r2SCAN+rVV10//rev-vdW-DF2 gives Al(iPr-amd)I adsorbed on Al-terminated NiAl(100) (iPr-amd: N,N'-diisopropylacetamidinate) (remark: the same calculation in rev-vdW-DF2 missed its lab check; some starts fell apart, so it may be short-lived) an energy of formation from Al(s), CH4(g), NH3(g), HI(g) and H2(g) of 2.75 eV.
r2SCAN+rVV10//rev-vdW-DF2 predicts that NH2 adsorbed on Al/Ru-terminated RuAl(110) (remark: the same calculation in rev-vdW-DF2 missed its lab check; the slab's lower magnetic state isn't used) has a formation energy relative to NH3(g) and H2(g) of -0.73 eV.
r2SCAN+rVV10//rev-vdW-DF2 predicts that NH2 adsorbed on CH2CHCH2-precovered Ir(211) with 1.8 CH2CHCH2 per nm² (simulation cell of 1.09 nm² in the surface plane) (remark: the same calculation in rev-vdW-DF2 missed its lab check on clean surfaces) has a formation energy relative to NH3(g) and H2(g) of -1.16 eV and an adsorption energy relative to that on the clean surface (positive = destabilized) of 0.26 eV.
r2SCAN predicts that O interstitial near the amorphous HfO2/amorphous InGaZn4O7 interface (within amorphous InGaZn4O7, 1.0 Å off interface 2, attached to 2 O in charge state q = +2, to 2 Hf and 1 Zn in charge state q = -2, electron chemical potential at the VBM of a-InGaZn4O7, O2 molecules as reference) (remark: one site in one model; includes a wider rearrangement of the stack; not converged with the cell's size; its depth differs with its charge; not checked against measurements) has an E_f (q = -2) of 2.78 eV.
rev-vdW-DF2 gives CHC on O/Ru(10-15) at an O precoverage of 8.9 atoms/nm² (simulation cell of 1.35 nm² in the surface plane) (remark: this method missed its lab check on clean surfaces; the layer rearranges into a higher form than its reference, and a lower one may exist; the search may have missed a lower arrangement of the layer) a formation energy relative to CH4(g) and H2(g) of 2.36 eV and an adsorption energy relative to that on the clean surface (positive = destabilized) of 1.08 eV.
r2SCAN gives a germanium vacancy (V_Ge) near the interface of SiO2 with (110)-oriented Si0.75Ge0.25 biaxially strained to match silicon (6.8 Å deep on the Si0.75Ge0.25 side of interface 1, site with 1 Ge and 3 Si bonds, EF = E_VBM(Si0.75Ge0.25), μ from Ge) (remark: one site in one model; a nearby site is lower; a lower state of another sort isn't counted; not checked against measurements) an E_f (q = 0) of 3.57 eV and an E_f (q = -1) of 3.85 eV.
HSE06 gives missing O atom near the interface of amorphous La2O3 with amorphous HfO2 (with the Fermi level at the a-La2O3 VBM and O2 molecules as reference state, 4.3 Å into a-HfO2 from interface 1, 3 hafnium neighbors) (remark: one site in one model; a nearby site is lower; a lower state of another sort isn't counted; includes a wider rearrangement of the stack; a lower structure may be missing; not checked against measurements) an E_f (q = +2) of 0.99 eV.
r2SCAN gives interstitial H near the interface of amorphous Al2O3 on ZnO(11-20) (2.7 Å into the amorphous Al2O3 from interface 1, bonded to 1 O at charge +1, bonded to 2 Al at charge -1, Fermi level at the VBM of ZnO, against H2 molecules) (remark: one site in one model; not converged with the cell's size; not checked against measurements) an E_f (q = +1) of -2.65 eV and an E_f (q = 0) of 2.40 eV.
optB88-vdW//rev-vdW-DF2 predicts that BH2 adsorbed on the Rh(111) surface with 1.9 preadsorbed acetylacetonate ligands per nm² (1.57 nm² cell, acac: acetylacetonate) (remark: the same calculation in rev-vdW-DF2 missed its lab check on clean surfaces) has a formation energy relative to BH3(g) and H2(g) of -2.06 eV.
HISS predicts that Si on C's site near the interface of SiO2 on 4H-SiC(1-100) (2.1 Å into the 4H-SiC from interface 2, at a site bonded to 4 Si, Fermi level at the VBM of 4H-SiC, against Si and graphite) (remark: one site in one model; includes a wider rearrangement of the stack; its depth differs with its charge; not checked against measurements) has an E_f (q = +3) of 2.42 eV and an E_f (q = +2) of 2.59 eV.
RPBE//rev-vdW-DF2 predicts that Ni(C2H5)Cl adsorbed on Al-terminated Ni2Al3(10-11) (remark: the same calculation in rev-vdW-DF2 missed its lab check) has a formation energy (reference phases: Ni(s), CH4(g), HCl(g), H2(g)) of -0.62 eV.
r2SCAN+rVV10 gives an O vacancy near the interface of amorphous Al2O3 on monolayer WSe2 (1.7 Å deep in amorphous Al2O3 from interface 1, site coordinated to 3 Al, EF = 0 measured from the VBM of 1L WSe2, molecular O2 reference) (remark: one site in one model; not checked against measurements) an E_f (q = +1) of 5.69 eV and an E_f (q = 0) of 5.58 eV.